Simulation summary

hydrogen-covered (110) surface of silicon, reaction Ga(CH3)3(g) + H* → Ga(CH3)2* + CH4(g) (exchange with a surface group; the two bonds swap partners) at a surface Si atom, lateral cell size 1.25 nm² by HSE06-D3(BJ)//r²SCAN+rVV10 (remark: not checked against measurements) → adsorption energy before reaction (negative if bound) -0.50 eV, reaction energy (from the separated reactants to the separated products) -0.96 eV, reaction energy (from the separated reactants to the adsorbed products, before desorption) -1.10 eV, desorption energy of the gaseous product 0.14 eV